Formula & Symmetry & Case & Functional & Electron effective mass m* from single-shot GW along the axis of smallest mass [m_0] & G₀W₀ conduction-band effective mass in the heavy-mass direction [m_0] & Electron DOS effective mass (G0W0) [m_0] & Assured electron DOS mass m_de from one-shot GW [m_0] & Electron complexity factor (G0W0) & Assured G₀W₀ conduction-band complexity factor \\
\hline
Cd2Ge2As3P & C2 & start: r²SCAN, carriers: electrons & G0W0 from r²SCAN & 0.05 & 0.06 & 0.05 & 0.05 & 0.9 & 0.9 \\